First-principles data

Within HSE06, the (010) surface plane of RbLiCd3O4 (space group Cm) (t_film = 5.5 Å) is found to have a computed energy band gap of 2.1 eV.
Within r2SCAN+rVV10, a Ta dopant on a Hf site (Ta_Hf) in HfFeZn4 (space group F-43m) (substituted fraction x = 1/4) (remark: doubtful: the cells may be in different spin or electronic states, so their differences needn't come from the stated change) is found to have a substitution energy of -0.2 eV.
Within r2SCAN+rVV10, a Sn dopant on a vanadium site (Sn_V) in A15-type V3Ge (substituted fraction x = 1/24) is found to have a near-Fermi-level density of states (DOS, window half-width ≈ 0.4 eV) of 0.887 states/eV per atom.
Within PET-OMat-S (machine-learned potential), Ag4GeSb3 (space group Pm-3m) is found to have an elastic modulus C11 of 105.7 GPa, an elastic modulus C12 of 23.76 GPa, an elastic modulus C44 of -2.04 GPa and a maximum zone-centre phonon frequency ω_max of the modelled cell of 132.3 1/cm.
Within r2SCAN+D3(BJ), a Sn dopant on a P site (Sn_P) in PH4I (space group P4/nmm) (substituted fraction x = 1/8) is found to have a substitution energy of 3.3 eV.
Within HISS, an ultrathin sheet of TaW4S8Se2 (space group Cm) (layer count 2) is found to have an electron work function of 6.0 eV.
Within r2SCAN, Ti2WIn (space group P4/mmm) is found to have a near-Fermi-level density of states (DOS, window half-width ≈ 0.4 eV) of 0.592 states/eV per atom.
Within LDA, an In dopant on a Ge site (In_Ge) (site 5 of 5) in SnGe5 (space group P21) (substituted fraction x = 1/20) is found to have a substitution energy of 0.5 eV.
Within MACE-MPA-0 (machine-learned potential), a neutral Mg vacancy (site 1 of 3) in Mg3Cd2Zn3O8 (space group P3m1) (48-atom cell, from the pure elements) is found to have a defect formation enthalpy ΔHf of 6.5 eV.
Within PBEsol, the (10-11) surface plane of BaZn2Bi2 (space group P-3m1) (t_film = 7.2 Å) (remark: doubtful: the gap is so narrow that the bands may be crossed or inverted) is found to have a computed lowest direct band-gap energy E_dir of 0.306 eV.
The (010) surface of Hg3Zn2SeTe4 (space group Imm2) (4.4 Å film) was studied in LDA, where its ionization potential equals 5.2 eV.
Within LDA, Si3Ge2C (space group Cmc21) is found to have an average volume per atom of 17 A^3/atom.
The (100) surface plane of Sn2MnTe4 (space group C2/m) (t_film = 13.5 Å) was studied in HSE06, where its electron work function equals 4.8 eV.
Within r2SCAN, a neutral Sc antisite on the Fe site (Sc_Fe) in ScMnFe4 (space group F-43m) (24-atom simulation cell) is found to have a near-Fermi-level density of states (DOS, window half-width ≈ 0.4 eV) of 0.957 states/eV per atom, a spin polarization around the Fermi energy of -58.91 %, a net μ_spin per cell of 47.38 μ_B and a maximum site-projected spin moment of 3.816 μ_B.
Within MACE-MPA-0 (machine-learned potential), Ag substituting for Nb in C15 NbCr2 (space group Fd-3m) (1 in 8) is found to have a substitution energy of 1.7 eV.
Within rMS-RPBEl, a Ge dopant on an Al site (Ge_Al) (site 1 of 3) in GaAl5N5P (space group R3) (substituted fraction x = 1/10) is found to have a net μ_spin per cell of 0.919 μ_B and a maximum site-projected spin moment of 0.195 μ_B.